## W(100) without adsorbates, one impact of a neutral 15 eV He atom, incident along the normal, on a line that passes 1.87 Å from W at the top and 0.60 Å from W 1.5 Å below the top, slab at 0 K, at the moment of the greatest force on the projectile
PBEsol on r²SCAN geometries results
remark: not checked against measurements; one trajectory, not a mean
relative potential energy (reference: substrate at rest, projectile far from the surface): 10.90 eV

## Hf0.5Zr0.5O2/SiO2 gate stack on Si(001), Hf atom (bonded to 5 O at 1.96 to 2.17 Å; 0.7 Å into the amorphous SiO2 from the SiO2/Hf0.5Zr0.5O2 interface nearest the channel's upper face) in a stack
PBEsol ΔSCF on HSE06 geometries results
remark: atoms' shifts narrowly missed their lab check; one small model of the interface; a final state kept from drawing electrons into an empty level; the frozen core made Hf's shifts 21% too large in test molecules; includes this model's interface dipole
Hf 4f binding energy shift relative to the average inside the amorphous Hf0.5Zr0.5O2: 0.72 eV
initial-state shift ΔEB of the Hf 4f level relative to its mean in the interior of the amorphous Hf0.5Zr0.5O2: 0.42 eV
final-state screening component of the Hf 4f XPS shift from the mean line in the bulk-like region of the amorphous Hf0.5Zr0.5O2: 0.30 eV

## the reaction H2* + O* → OH* + H* on Si-terminated Mo3Si(110)
RPBE//rev-vdW-DF2 results
remark: not checked against measurements
ΔrE for separately adsorbed species: -0.05 eV

## gaseous Nb(NH2)4, name: tetraamidoniobium
ωB97X-D3(BJ) results
q_Hirshfeld(Nb): 0.79 e
Hirshfeld q(NH2) per ligand: -0.20 e
Hirshfeld atomic spin population of niobium: 0.83
ρ_spin(Hirshfeld) per NH₂ ligand: 0.04

## CH2CHCH* dissociation to CHCHCH* + H* on Si-terminated IrSi(011) (cell axes ordered b < a < c)
r²SCAN+rVV10//rev-vdW-DF2 results
remark: the same calculation in rev-vdW-DF2 missed its lab check
activation energy from the adsorbed reactant: 0.60 eV

## gas-phase reaction AlMe2(NHEt) → AlHMe2 + HN=CHMe
r²SCAN-D4//PBE0-D3(BJ) results
remark: not checked against measurements
reaction enthalpy at 298 K: 188.9 kJ/mol

## α-quartz germanium oxide, V_O, charge +1, spin 1/2, about C1 symmetry, nucleus: Ge with 4 O at 1.70 to 1.92 Å, part of the defect, 4.39 Å from the atom with the most spin
PBEsol on HSE06 geometries results
remark: this charge is never the stable one
⁷³Ge quadrupolar coupling constant: -58.0 MHz
site spin magnetisation (Voronoi-cell integration): 0.002 electrons

## Sb4/Ta(110), most stable isomer lying flat on the surface
r²SCAN+rVV10 results
r_min(Sb-Sb) within the cluster: 3.10 Å
shortest interatomic distance to Ta in the surface: 2.77 Å
cluster net charge from Bader analysis: -2.00 e
cluster-projected net spin moment, Hirshfeld scheme: 0.0 μ_B
energy to detach the cluster from the support with its shape held frozen (positive if bound): 14.19 eV

## a-InGaZnO4 (cooling rate 3 K/ps), Ga atom (bonded to 4 O; 2.79 Å from the defect) at an O vacancy holding two H (charge 0; as two H on metals; the missing O was bonded to 3 In and 1 Zn; nearest metals Zn at 1.9 Å, In at 2.2 Å, In at 2.2 Å, In at 2.3 Å and Ga at 3.1 Å)
HSE06 on r²SCAN geometries results
remark: such values missed their lab check; a learned potential made the glass
⁷¹Ga QCC (C_Q): 15.5 MHz

## wurtzite Al0.67Sc0.33N with 6.25% Zn on the cation sublattice compensated by V_N on 2.08% of N sites, zero external stress, single Al29Sc16Zn3N47 SQS cell, lowest-lying free (unconstrained) switching path found, 48-f.u. cell
DFT (r2SCAN) results
remark: not checked against measurements
ferroelectric switching barrier: 59.9 meV per formula unit

## Al(N(CH3)2)Cl2/CoAl(110) (Al/Co-terminated)
r²SCAN+rVV10//rev-vdW-DF2 results
remark: the same calculation in rev-vdW-DF2 missed its lab check; some starts fell apart, so it may be short-lived; the slab's lower magnetic state isn't used
E_ads (negative if bound): -2.53 eV
reaction energy of formation from solid aluminum and the gases CH4, NH3, HCl and H2: -2.90 eV

## first transition state in the aqueous oxidation of the Si-Ge bond of Si(OSiH3)(GeH3)2-GeH3 (a cluster model of SiGe under its native oxide) by H2O2, 3 further explicit waters, etchant at 1 mol/L, multistep oxidation; at this point: Si-O forms and 2 H transfers
B3LYP-D4/C-PCM results
d(Si–Ge) for the bond to the leaving group: 2.405 Å
absolute value of the imaginary frequency: 451 1/cm
length of the partially formed Si-O bond: 1.998 Å
angle between the incoming and leaving groups at the reaction center: 84 degrees

## gas-phase reaction SnMe4 + NH3 → SnMe3(NH2) + CH4
PBE0-D3(BJ) results
remark: not checked against measurements
reaction enthalpy at 298 K: -18.3 kJ/mol
reaction entropy at 298 K and 1 bar: 12 J/(mol K)

## a-HfO2 (6.7 OH/nm²), reaction C3H7O* + H* → iPrOH at a full inhibitor layer of isopropanol (bound by iPrOH + OH* → C3H7O* + H2O; 5.0 per nm²), 1.19 nm² supercell
r²SCAN+rVV10 results
remark: one patch of a glass that a learned potential made
Bader partial charge on the reacting Hf atom in the transition-state structure: 2.71 e
Bader partial charge on the reacting H atom in the transition-state structure: 0.61 e

## gas-phase DEA reaction TiClBr + e⁻ → TiCl⁻ + Br
CCSD(T)//ωB97X-D3(BJ) results
remark: not checked against measurements
0 K thermochemical threshold energy: 3.21 eV

## freestanding (111)-oriented monoclinic Hf0.5Zr0.5O2 (P21/c) thin film with a thickness of 5 cation layers, layered Hf/Zr ordering, 3 adsorbed HCl per face, 49 Å² surface cell
r²SCAN+rVV10 results
remark: not checked against measurements; sensitive to the arrangement of H
eff. coordination no., cation layer 1 from the higher-vacuum-level side: 6.4
eff. coordination no., cation layer 2 from the higher-vacuum-level side: 6.7
eff. coordination no., cation layer 3 from the higher-vacuum-level side: 6.8
eff. coordination no., cation layer 4 from the higher-vacuum-level side: 6.7
eff. coordination no., cation layer 5 from the higher-vacuum-level side: 6.6

## SiICH2CHCH2* → CH2CHCH2* + SiI* step on Si-terminated RhSi(011), MnP prototype, with b < a < c
rev-vdW-DF2 results
remark: this method missed its lab check
activation energy from the adsorbed reactant: 0.91 eV

## the aqueous cleavage of the Si-O bond of SiF2-O in the ring SiF2O(SiH2O)4 (a cluster model of SiO2) by HF2⁻, 3 further explicit waters, etchant at 1 mol/L, associative path
ωB97M-V/C-PCM//B3LYP-D4 results
remark: this method missed its lab check
relative Gibbs energy of TS4 (Si-O bond breaking, 25 °C, separated reactants set to zero): 1.6 kJ/mol
ΔG of the product complex vs. separated reactants (25 °C): -9.8 kJ/mol

## Si0.5Ge0.5(100)-(2×1) with its dimer atoms each bearing one F, etch step (*Ge)2(*SiF)GeF + HF(g) → (*Ge)(*SiF)GeF2 + *GeH (HF breaking the Ge-Ge back bond), 1.22 nm² surface cell
transition-state theory on HSE06-D3(BJ)//r²SCAN+rVV10 results
remark: r2SCAN+rVV10 missed its lab check on barriers; one random arrangement of the alloy
lg(r/s⁻¹) per free surface site at 25 °C, starting from the gas at a pressure of 1 Torr: -19.2
lg(r/s⁻¹) per free surface site at 250 °C, starting from the gas at a pressure of 1 Torr: -9.8
lg(r/s⁻¹) per free surface site at 600 °C, starting from the gas at a pressure of 1 Torr: -4.6
log10(k/s⁻¹) from the adsorbed state at 25 °C: -16.5
log10(k/s⁻¹) from the adsorbed state at 250 °C: -4.0
log10(k/s⁻¹) from the adsorbed state at 600 °C: 2.6

## wurtzite GaN (space group P63mc), As on N's site next to a vacancy of N, charge -1, atom: N with 4 Ga at 1.89 to 2.00 Å, 3.4 Å from the defect
DFT (r2SCAN) results
ground-state partial charge on nitrogen from Bader analysis: -1.62 e
N Bader charge variation ΔQ with respect to the perfect lattice: -0.01 e

## α-cristobalite SiO2(101) with a single-silanol density of 4.9 nm⁻², band of the torsion of OH bonded to Si (the 3rd highest in wavenumber of 3 such; one mode per cell) at the reacting site after the step O-H* + SiMe2(NMe2)2 → O-SiMe(NMe2)2* + CH4, cell area 1.6 nm²
DFT (PBEsol) results
remark: not checked against measurements; the product may have lower forms; less sure, as it couples to atoms that were held
per-cell infrared absorption intensity for light polarized normal to the surface: 7.2 km/mol

## electron-impact fragmentation of PbOF gas into the cation PbO⁺ and the atomic anion F⁻
r²SCAN-D4//ωB97X-D3(BJ) results
remark: not checked against measurements
0 K thermochemical threshold energy: 8.79 eV

## gas-phase reaction WCl4(OiPr)2 → WCl3(OiPr)2 + Cl
PBE0-D3(BJ) results
remark: the functionals disagree widely
bond-breaking enthalpy at 298 K: 258.6 kJ/mol
reaction entropy at 298 K and 1 bar: 159 J/(mol K)

## VSi2 (vanadium disilicide) (space group P6222), (10-12) surface, outer planes as cut: Si/VSi/V/VSi at depths of 0.0/0.4/0.8/1.2 Å
r²SCAN+rVV10//rev-vdW-DF2 results
remark: not checked against measurements
surface formation energy (at mid-range chemical potentials): 2.98 J/m^2